compound	space group	method	remark	maximum zone-center phonon frequency (no LO-TO splitting) [cm-1]
RbSbTe2	R3m	PBEsol	without LO-TO splitting	154
TaW2Co	Fm-3m	BEEF-vdW	not the ground state; without LO-TO splitting	202